Calculated properties

RuRh5 (Cmmm)
functional: DFT-r2SCAN
absorption cross section per unit volume of a small sphere in water from 400 to 700 nm: 5.9 μm²/μm³
absorption cross section per unit volume of a small sphere in water from 700 to 1350 nm: 1.4 μm²/μm³

Ru5FeTi6 (Immm)
functional: DFT-r2SCAN
principal component of the electric field gradient at the iron site: -0.30 ×10²¹ V/m²
asymmetry parameter of the electric field gradient at Fe: 0.71

ReRb3Cs2O6 (C2/m)
functional: DFT-r2SCAN
E_f: -1.77 eV atom⁻¹

CaMnRuO6 (P312)
functional: r²SCAN+U
net magnetization: 0.11 μ_B/atom